Simulation summary

DFT (r2SCAN) predicts that a Zn atom (bonded to 4 O; 3.57 Å from the defect) at interstitial H (charge +1; as a hydroxyl; nearest metals In at 2.6 Å, In at 2.7 Å, Zn at 3.0 Å, Zn at 3.6 Å and Zn at 3.8 Å) in amorphous InGaZnO4 of low density (4.75 g/cm³) (remark: not checked against measurements; a learned potential made the glass; without the cell's charged background, about 0.2 eV higher per unit of positive charge; with the core hole its sign may differ) has a Zn 1s binding energy shift in the initial-state approximation, relative to the Zn mean in the pristine film of -0.49 eV and a Zn 1s binding energy shift in the initial-state approximation, relative to the same atom without the defect of 0.04 eV.
PBEsol ΔSCF on r2SCAN+rVV10 geometries gives an O atom (bonded to C and Si of the surface; accepting an H bond from O) of reacted atomic O (turned into CH3O (with CH3 from the slab, on Si)) on SiO₂(101) (α-cristobalite, OSiMe3: 2.4 nm⁻², OH: 2.4 nm⁻²) (coverage 0.61 per nm²) (remark: its lab check passed, but had no case like this; one of several forms of this termination; other products may be lower) an O 1s BE (vs. E_vac of the adsorbate-free surface, one-point calibration to experiment) of 537.43 eV and an O 1s relative binding energy (substrate line set to zero) of 0.21 eV.
ωB97M-V//ωB97X-D3(BJ) gives gaseous W(PF3) (name: (trifluorophosphine)tungsten) (remark: the triplet is spin-contaminated, so the true gap may differ much; a ground state's spin is unsure) an electronic energy of the triplet state with respect to the quintet state of 0.13 eV.
rev-vdW-DF2 predicts that SiBr₃ on Si-terminated C54-TiSi₂(111) (remark: this method missed its lab check) has an E_f [HBr(g)/SiH₄(g)/H₂(g) reference] of -3.37 eV.
r2SCAN+rVV10 predicts that lone tungsten atom on a free-standing one-layer 1H-MoTe₂ membrane with one vacant Te column (two Te atoms missing) (at the transition state for passing through) (remark: the top is a crossing of two electronic states) has an energy cost of deforming the sheet of 2.59 eV.
scalar-relativistic ωB97M-V gives an isolated neutral Rh–Ta atom pair (lowest electronic state found, relative to the separate atoms) (remark: not checked against measurements; lacks spin-orbit coupling, which matters here) an E_int at R = 1.8 Å of -1.584 eV and an E_int at R = 2 Å of -3.333 eV.
DFT (LDA) predicts that wurtzite Al₀.₆₇Sc₀.₃₃N doped with 16.7% B on the cation sites ((0001) film at -3% biaxial strain, one quasi-random Al24Sc16B8N48 cell) (remark: not checked against measurements) has a static relative permittivity εr normal to c at constant strain of 11.75 and a clamped static relative permittivity along the c axis of 15.80.
rev-vdW-DF2 gives Cl substituting for Al at the coincidence interface of Al-terminated θ-CuAl2(001) with two sheets of graphene (one solute atom per 1.08 nm², matched at 3:20 surface cells, rotated by 15°, graphene strained by 3.5% and -0.4%) (remark: the same calculation in r2SCAN missed its lab check; an idealized interface, with no sites tried inside the graphene) a Rice-Wang embrittlement energy per solute atom, signed negative for embrittlers and positive for cohesion enhancers, solute ending up on the CuAl₂ fracture surface of -0.82 eV.
harmonic transition-state theory on optB88-vdW//rev-vdW-DF2 gives the reaction MoF₅* + SiH₃* → MoF₄* + SiH₃F* on the Si-terminated tetragonal MoSi₂(112) surface (remark: the same calculation in rev-vdW-DF2 missed its lab check on barriers; no saddle, as the path falls straight to the products; further bonds break past the saddle) a log10 of the forward rate coefficient in s⁻¹ per surface site at 200 °C, for unit coverages of the reactants of 5.1, a log10 of the forward rate coefficient in s⁻¹ per surface site at 300 °C, for unit coverages of the reactants of 6.3, a log10 of the forward rate coefficient in s⁻¹ per surface site at 400 °C, for unit coverages of the reactants of 7.0 and a log10(k_rev/s⁻¹) at 300 °C, per site at unit coverages of 6.9.
rev-vdW-DF2 gives scission of surface-bound CCCCC into surface-bound CCCC and a carbon adatom on Mo(321) a C–C distance at the transition state (breaking bond) of 2.09 Å, a rigid-slab imaginary frequency at the first-order saddle point, given as a positive number of 240 cm⁻¹, a net atomic Bader charges summed over the adsorbate in the transition state of -3.42 e and a ZPE difference between transition state and initial state of -0.06 eV.
hybrid DFT (HSE06) gives H interstitial in amorphous In-Ga-Zn-O (In:Ga:Zn = 2:2:1) (remark: a learned potential made the glass; the activation energy is too high, to judge by measurements) an inter-sample standard deviation of the long-range activation barrier for migration from the deepest site, charge state +1 of 0.11 eV.
transition-state theory with Eckart tunneling on CCSD(T)//ωB97X-D3(BJ) gives the gas-phase reaction CH3CH2SH + cyclo[OSiH2OSiH2OSiH2] → CH3CH2SSiH2OSiH2OSiH2OH (second reactant: a molecular model of a siloxane ring of three Si; surface modeled: silica) (remark: not checked against measurements) a log₁₀ of the second-order rate constant (cm³ molecule⁻¹ s⁻¹) in the infinite-pressure limit at 100 °C of -34.7, a log₁₀ of the second-order rate constant (cm³ molecule⁻¹ s⁻¹) in the infinite-pressure limit at 200 °C of -30.5, a log₁₀ of the second-order rate constant (cm³ molecule⁻¹ s⁻¹) in the infinite-pressure limit at 300 °C of -27.8 and a log₁₀ of the second-order rate constant (cm³ molecule⁻¹ s⁻¹) in the infinite-pressure limit at 400 °C of -25.8.
r2SCAN+rVV10 gives C2H6 adsorbed on a free sheet of graphene (coverage 0.77 per nm², intact) a Q_Bader(adsorbate), net of 0.00 e and a work function change upon adsorption of 0.00 eV.
scalar-relativistic r2SCAN predicts that an isolated neutral Ne–Ta atom pair (lowest electronic state found, positive if the Ta end is positive) has a dipole moment μ at an interatomic distance of 1.2 Å of -2.10 D, a dipole moment μ at an interatomic distance of 1.3 Å of -3.01 D, a dipole moment μ at an interatomic distance of 1.4 Å of -2.63 D, a dipole moment μ at an interatomic distance of 1.5 Å of -2.44 D, a dipole moment μ at an interatomic distance of 1.6 Å of -2.40 D and a dipole moment μ at an interatomic distance of 1.8 Å of -2.14 D.
rev-vdW-DF2 predicts that gaseous Y2(C2H12B2N)6 (C2H12B2N has SMILES [BH3-][N+]([BH3-])(C)C) (from the crystal with space group Pna21, 4 formula units per primitive cell) has a dipole moment μ of 0.00 D and an Y-B bond length (avg.) of 2.725 Å.
hybrid DFT (HSE06) predicts that chlorine on oxygen's site in a stack of monoclinic HfO₂(010) sandwiched between W(110) electrodes (1.9 Å from the electrode's outer plane at interface 1, at a site bonded to 1 Hf + 2 W, 9.4×10¹³ per cm²) (remark: one site in one model; includes another atom's leaving its site; only its sign was checked against measurements) has a shift in electron barrier height (positive if the EWF increases) of 0.01 eV.
ωB97M-V//ωB97X-D3(BJ) gives the gas-phase dissociative electron attachment e⁻ + MoO(NMe2) → Mo(NMe2) + O⁻ (remark: not checked against measurements; unsure, as CCSD(T) disagrees) a reaction threshold energy from thermochemistry at 0 K of 5.08 eV.
PBE0-D3(BJ) predicts that the gas-phase reaction Sn(NMe2)3 → Sn(NMe2)2 + NMe2 (remark: not checked against measurements) has a bond dissociation enthalpy (BDE) at 298 K of 82.8 kJ/mol and a ΔrS(298 K, 1 bar) of 179 J/(mol K).
DFT (r2SCAN) gives a Ga atom (bonded to 4 O; 2.81 Å from the defect) at interstitial H (charge -1; as H on metal; nearest metals In at 1.9 Å, In at 2.0 Å, Ga at 2.8 Å, In at 3.0 Å and In at 3.1 Å) in amorphous InGaZnO_x (In/Ga/Zn molar ratio 4/1/1) (remark: such values missed their lab check; a learned potential made the glass; usually not the lowest form at this charge) a ⁷¹Ga NMR quadrupolar coupling parameter C_Q of 22.7 MHz and an electric field gradient asymmetry parameter of 0.48.
transition-state theory on ωB97M-V//r2SCAN+rVV10 predicts that tricarbonyl(trimethylenemethane)ruthenium adsorbed on a full inhibitor layer of benzoic acid (bound by PhCOOH + NH2* → C7H5O2* + NH3; 4.3 per nm²), less one molecule per cell, on amorphous Si₃N₄, surface groups: 4.3 NH₂/nm² + 4.3 NH/nm² (1.16 nm² cell) (remark: not checked against measurements; one patch of a glass that a learned potential made; the slab has a lower form; with estimated vibrations) has a log10 of the rate constant for non-dissociative desorption in s⁻¹ at 150 °C of 11.1 and a log10 of the rate constant for non-dissociative desorption in s⁻¹ at 250 °C of 12.4.
PBEsol + Kubo-Greenwood predicts that carbon atoms randomly occupying nitrogen lattice sites in HfN (space group Fm3̄m) (12.0 per 100 lattice sites, or 24% of the N sites, atoms at rest, averaged over directions) (remark: not checked against measurements) has a residual (zero-temperature) resistivity of 7.0 micro-ohm cm and a ρ_res/c (c = defect concentration) of 0.58 μΩ cm per % of sites.
HSE06 on r2SCAN+rVV10 geometries gives orthorhombic Pca2_1 Hf₀.₅Zr₀.₅O₂:Al (6.25% of cation sites) with compensating vacancies on 1.56% and additional uncompensated vacancies on 3.12% of the O sites (stress-free, one quasi-random Hf15Zr15Al2O61 cell, uniform polarization reversal through the tetragonal structure) a theoretical band-gap energy (at the transition state) of 1.78 eV.
HSE06 on r2SCAN+rVV10 geometries predicts that tetragonal (P42/nmc) Hf₀.₅Zr₀.₅O₂ co-doped with 3.12 at.% Sc and 3.12 at.% Ta (cation basis) (stress-free, one quasi-random Hf15Zr15ScTaO64 cell) (remark: not checked against measurements) has a theoretical band-gap energy (counting any defect levels) of 5.58 eV.
harmonic transition-state theory on rev-vdW-DF2 gives scission of surface-bound CH₃CH(C)NC(CH₃)NCH(CH)CH₃ into surface-bound CH₃CH(CH)NC(CH₃)N and CH₃CHC on Co(0001) (remark: this method missed its lab check on barriers) a 200 °C forward rate constant, log10(k/s⁻¹) of 7.8, a 300 °C forward rate constant, log10(k/s⁻¹) of 8.8, a 400 °C forward rate constant, log10(k/s⁻¹) of 9.5 and a log10(k_rev/s⁻¹) at 300 °C, per site at unit coverages of 2.6.